DFT (r2SCAN) predicts that Ni₈Ir (I4/mmm, no. 139) has a log moment slope with log volume of 0.71 and a hydrostatic bulk modulus of 230 GPa.

r²SCAN+rVV10 gives Cd2Sn2SbP3 (C2) a gap slope with pressure of 69.2 meV/GPa, a calculated gap slope with log volume of -4.16 eV, a calculated least direct gap slope with log volume of -4.16 eV and a hydrostatic bulk modulus of 60.1 GPa.

r²SCAN+rVV10 predicts that In₂S₅ (Cc, no. 9) has an electron density of states mass of 0.34 m_e, an effective density of conduction states at 300 K of 5.1e+18 per cm³, a distance to the next conduction band of 0.61 eV, a hole mass of 2.1 m_e, a hole density of states mass of 4.2 m_e and an effective density of valence states at 300 K of 2.1e+20 per cm³.

DFT (r2SCAN) gives SrNiRhAs₂ (I4̄m2, no. 119) a states at the Fermi level per eV per atom of its element (Sr 4d) of 0.44, a states at the Fermi level per eV per atom of its element (Ni 3d) of 1.04, a states at the Fermi level per eV per atom of its element (Rh 4d) of 1.00, a states at the Fermi level per eV per atom of its element (As 4s) of 0.031 and a states at the Fermi level per eV per atom of its element (As 4p) of 0.49.

DFT (r2SCAN) gives Au₃Cd₅ (I4/mcm, no. 140) an absorption of a small sphere in water (400 to 700 nm) of 8.6 μm²/μm³ and an absorption of a small sphere in water (700 to 1350 nm) of 1.8 μm²/μm³.

r²SCAN+rVV10 gives BaSrPdGa (R3m, no. 160) an interband ε2 (3 eV) of 3.4 and an interband ε2 (5 eV) of 2.7.

DFT (r2SCAN) predicts that La₂RhCu₃Sn₄ (P4̄m2, no. 115) has a volume of 22 Å³ per atom.

DFT (r2SCAN) gives La2Rh4AlSi3 (P-4m2) a volume of 18 Å³ per atom.

DFT (r2SCAN) predicts that DyNiSi₂ (Cmcm, no. 63) has a unscreened plasma energy of free electrons of 4.85 eV, a least unscreened plasma energy over polarisations of 3.94 eV, a lowest plasmon of 17.22 eV, a sunlight absorbed by an opaque piece of 46 %, a daylight through a 10 nm film of 27 % and a width of hyperbolic range of 0.00 eV.

DFT (r2SCAN) predicts that the 193Ir Mössbauer resonance in Sc₈IrSn₂ (C2/m, no. 12) has an isomer shift against Ir metal (Ir) of 2.91 mm/s.

r²SCAN+U gives Ba₂La₃Cu₂CmO₁₀ (Amm2, no. 38) a formation energy of -2.9 eV per atom.

r²SCAN+U+rVV10 gives MnBr₂·4H₂O (P2₁/c, no. 14) a field gradient Vzz (Mn) of 0.68 ×10²¹ V/m², a field gradient's asymmetry (Mn) of 0.81, a quadrupole coupling size (Mn) of 5.46 MHz and a highest NQR line (Mn) of 1.49 MHz.

DFT (r2SCAN) gives YPd₈In₂ (C2/m, no. 12) a field gradient Vzz (Y) of 0.41 ×10²¹ V/m², a field gradient's asymmetry (Y) of 0.04, a field gradient Vzz (In) of -4.92 ×10²¹ V/m², a field gradient's asymmetry (In) of 0.47, a quadrupole coupling size (In) of 91.8 MHz and a highest NQR line (In) of 15.0 MHz.

r²SCAN+rVV10 predicts that the 121Sb Mössbauer resonance in Ba₃Cu₂Sb₄ (C2/m, no. 12) has a mean isomer shift against InSb of 0.27 mm/s.

DFT (r2SCAN) gives Sc₃Ru (Cmcm, no. 63) a shear modulus of 29.3 GPa, a Young's modulus of 77.5 GPa, a Poisson ratio of 0.32, a density of 4.66 g/cm³, a hydrostatic bulk modulus of 73.4 GPa and a universal anisotropy index of 1.4.

r²SCAN+rVV10 predicts that Cu₂MgI₄ (P4̄2m, no. 111) has a volume of 32 Å³ per atom.

r²SCAN+rVV10 gives YH₂Br (R3̄m, no. 166) an energy above hull of 0.0 meV/atom, a cohesive energy of 3.89 eV/atom and a density of 4.55 g/cm³.

hybrid DFT (HSE06) gives MnTh₃N₆ (Cmc2₁, no. 36) a calculated least direct gap of 0.82 eV.

DFT (r2SCAN) predicts that LaRh₂PdGa₄ (R3̄m, no. 166) has an interband ε2 (0.5 eV) of 34, an interband ε2 (0.75 eV) of 39, an interband ε2 (1 eV) of 50, an interband ε2 (1.25 eV) of 28, an interband ε2 (1.5 eV) of 16 and an interband ε2 (2 eV) of 14.

DFT (r2SCAN) gives KHf₂(AsO₄)₃ (R3̄c, no. 167) a shear modulus of 41.2 GPa, a Young's modulus of 109 GPa, a Poisson ratio of 0.33, a density of 4.65 g/cm³, a hydrostatic bulk modulus of 106 GPa and a universal anisotropy index of 0.78.

DFT (r2SCAN) gives Y2Rh2Ir3B4 (Fmmm) an elastic constant (C44) of 78.8 GPa, an elastic constant (C55) of 108 GPa and an elastic constant (C66) of 112 GPa.

r²SCAN+rVV10 gives LaCu2Sb2O4Te2 (I4/mmm) a states at Fermi level with spin-orbit coupling of 0.18 per eV per atom.

r²SCAN+rVV10 gives Rb₂InP (Amm2, no. 38) a band centre from the valence band top (filled shells, P 3p) of -1.63 eV.

DFT (r2SCAN) gives Zr₅Ge₂ (C2/c, no. 15) a states at the Fermi level of 0.74 per eV per atom.

r²SCAN+rVV10 predicts that C₇H₆ClNO (P2₁/c, no. 14) has a calculated band gap of 3.2 eV.

r²SCAN+U predicts that Na₂CuSi₄O₁₀ (P1̄, no. 2) has a magnetic moment of 0.0 μB per atom.

r²SCAN+rVV10 gives La6Co2Ni (P-31m) an elastic constant (C11) of 42.3 GPa, an elastic constant (C12) of 18.1 GPa, an elastic constant (C13) of 12.0 GPa, an elastic constant (C33) of 28.3 GPa, an elastic constant (C44) of 4.0 GPa and an elastic constant (C15) of 2.4 GPa.

r²SCAN+rVV10 predicts that C18H12CuIN6S2 (P-1) has a mean Bader charge (Cu) of 0.57 e, a mean Bader charge (C) of 0.36 e, a mean Bader charge (N) of -1.29 e, a mean Bader charge (H) of 0.09 e, a mean Bader charge (S) of 0.11 e and a mean Bader charge (I) of -0.53 e.

r²SCAN+rVV10 gives KNa2AsBr6 (R3) a formation energy of -1.3 eV per atom.

r²SCAN+rVV10 gives Sr₂InBiP (P2₁/m, no. 11) a mean Bader basin volume (Sr) of 21.8 Å³, a mean Bader basin volume (In) of 31.7 Å³, a mean Bader basin volume (Bi) of 53.7 Å³ and a mean Bader basin volume (P) of 37.9 Å³.

DFT (r2SCAN) gives Sc₅Ir₆Sn (Immm, no. 71) a resistivity times mean free path along worst axis of 93.5 ×10⁻¹⁶ Ω m² and a spin polarisation of current of 78 %.

DFT (r2SCAN) predicts that WNi₁₂Ga₃ (P4/mmm, no. 123) has an electrons per atom (filled shells, W 5d) of 5.0, a band centre from the Fermi level (filled shells, W 5d) of -4.17 eV, an electrons per atom (filled shells, Ni 3d) of 8.8, a band centre from the Fermi level (filled shells, Ni 3d) of -2.14 eV, an electrons per atom (filled shells, Ga 4s) of 1.3 and a band centre from the Fermi level (filled shells, Ga 4s) of -7.53 eV.